Computed values

We ran r2SCAN meta-GGA on the (101) surface of tetragonal Zr4PdGa (space group P4/mcc) and found that its work function φ is 3.6 eV.
We ran r2SCAN meta-GGA on the (10-10) surface of alpha-Ti (space group P63/mmc) and found that its work function φ is 3.9 eV. Measurements on Ti (P63/mmc) find a work function of 4.14 eV (mean of literature values, contact potential).
We ran r2SCAN meta-GGA on the (11-20) surface of hexagonal LaNiAs (space group P63/mmc) (no spin) and found that its work function φ is 3.4 eV.
We ran r2SCAN+rVV10 on the (001) surface of tetragonal Zr2SiAsTe2 (space group P-4m2) and found that its work function φ is 4.6 eV.
When the (001) surface of Mg3RhIn (space group Cmcm) is calculated with r2SCAN meta-GGA, the work function φ is 3.6 eV.
When the (21-30) surface of hexagonal Lu2In (space group P63/mmc) is calculated with r2SCAN meta-GGA, the work function φ is 3.6 eV.
When the (105) surface of tetragonal Sm5Zn4In (space group P4/mmm) is calculated with r2SCAN meta-GGA, the work function φ is 3.5 eV.
We ran r2SCAN meta-GGA on the (081) surface of orthorhombic Ta3Nb2B6 (space group Cmmm) and found that its work function φ is 4.6 eV.
When the (001) surface of orthorhombic HfNi3 (space group Pmmn) (no spin) is calculated with r2SCAN+rVV10, the work function φ is 5.0 eV.
We ran r2SCAN meta-GGA on the (10-17) surface of rhombohedral ZrNb2Fe9 (space group R-3m) and found that its work function φ is 4.0 eV.
When the (103) surface of tetragonal PrEu2 (space group I4/mmm) is calculated with r2SCAN meta-GGA, the work function φ is 3.0 eV.
When the (10-11) surface of trigonal CuMn2O6 (space group P-31m) is calculated with r2SCAN+U+rVV10, the work function φ is 7.2 eV.
We ran r2SCAN+rVV10 on the (211) surface of cubic PdIn2 (space group Fm-3m) and found that its work function φ is 4.1 eV.
We ran r2SCAN+rVV10 on the (10-12) surface of Sc3SiN2 (space group P63/mmc) and found that its work function φ is 3.2 eV.
We ran r2SCAN meta-GGA on the (001) surface of monoclinic Au2InGa (space group P21/m) and found that its work function φ is 4.2 eV.
We ran r2SCAN meta-GGA on the (11-22) surface of hexagonal HfBe2 (space group P6/mmm) and found that its work function φ is 4.0 eV.
We ran r2SCAN meta-GGA on the (11-20) surface of rhombohedral Nb2W3Mo2 (space group R-3m) and found that its work function φ is 4.6 eV.
We ran r2SCAN meta-GGA on the (110) surface of orthorhombic MgPdAl (space group Imma) and found that its work function φ is 4.2 eV.
When the (210) surface of Ta4Ru (space group I4/m) is calculated with r2SCAN+rVV10, the work function φ is 4.6 eV.
When the (11-20) surface of alpha-zirconium is calculated with r2SCAN meta-GGA, the work function φ is 3.1 eV. Experiment gives Zr (hcp, P63/mmc) a work function of 4.1 eV (298.15 K).
We ran DFT (PBEsol) on the (210) surface of CsCl-type ruthenium monosilicide (space group Pm-3m) and found that its work function φ is 4.8 eV.
When the (111) surface of cubic LiRuIn2 (space group Fm-3m) is calculated with r2SCAN meta-GGA, the work function φ is 3.5 eV.
When the (1-12) surface of Li2Mg2Ag5 (space group P-1) is calculated with r2SCAN meta-GGA, the work function φ is 4.0 eV.
When the (110) surface of tetragonal La2InTe (space group P4/mmm) is calculated with r2SCAN meta-GGA, the work function φ is 2.9 eV.